Computed values

We ran r2SCAN ΔSCF on r2SCAN+rVV10 geometries on an Al atom (in C2H6Al; bonded to 2 C, and to 2 O of the surface) of the adsorbed product of the step O-H* + AlMe3 → O-AlMe2* + CH4 on hydroxylated (0001) surface of α-Al₂O₃ with a bridging OH density of 15.3 nm⁻² (adsorbate coverage of 0.73 per nm²) (remark: not checked against measurements; the product may have lower forms) and found that its Al 2p3/2 binding energy shift relative to Al bonded to 3 C in gas-phase trimethylaluminum is -2.07 eV and its initial-state Al 2p3/2 binding energy shift vs. Al bonded to 3 C in gas-phase AlMe3 is -1.06 eV.
We ran HSE06 ΔSCF on r2SCAN+rVV10 geometries on a surface Al atom (bonded to 3 N, and to C of the adsorbate; 1.7 Å below the adsorbate-free surface's top heavy atom; Al-N 1.88 Å, Al-adsorbate C 2.13 Å) beside intact adsorbed GaMe3 on AlN(0001) surface with three F atoms per four surface Al atoms (adsorbate coverage of 1.00 per nm²) (remark: its lab check passed, but had no case like this; the slab has an unscreened polarization field; the slab's own field lowers the top's lines by roughly 0.55 eV against the substrate's; at best metastable, as a reacted form is lower; a bond of the surface opens) and found that its Al 2p3/2 core-level shift with respect to the substrate line is 0.37 eV.
We ran r2SCAN ΔSCF on r2SCAN+rVV10 geometries on an Al atom (bonded to H and 2 C, and to 2 O of the surface) of intact adsorbed AlHMe2 on hydroxylated monoclinic HfO₂(1̄11) surface (2.3 terminal OH/nm², 2.3 bridging OH/nm²) (adsorbate coverage of 0.76 per nm²) (remark: not checked against measurements; a bond of the surface opens) and found that its core-level Al 2p3/2 binding-energy shift (relative to Al bonded to H and 2 C in gaseous AlHMe2) is -1.65 eV, its initial-state part of the Al 2p3/2 shift (relative to Al bonded to H and 2 C in gaseous AlHMe2) is -0.02 eV and its final-state (screening) part of the Al 2p3/2 shift (relative to Al bonded to H and 2 C in gaseous AlHMe2) is -1.63 eV.
When an Al atom (bonded to C and 2 Cl, and to N of the surface) of intact adsorbed AlMeCl2 on bare TiN(100) (coverage 0.86 per nm²) is calculated with PBEsol ΔSCF on r2SCAN+rVV10 geometries (remark: not checked against measurements), the core-level Al 2p3/2 binding-energy shift (relative to Al bonded to C and 2 Cl in gaseous AlMeCl2, after adding the adsorbate-free surface's work function) is -4.03 eV.
When an Al atom (bonded to 3 Cl, and to Co of the surface) of intact adsorbed AlCl3 on pristine Co(0001) (adsorbate coverage of 1.19 per nm²) is calculated with PBEsol ΔSCF on r2SCAN+rVV10 geometries (remark: not checked against measurements; at best metastable, as a reacted form is lower), the Al 2p3/2 BE shift from Al with 3 bonded Cl neighbors in AlCl₃ vapor (WF of the adsorbate-free surface added) is -3.60 eV.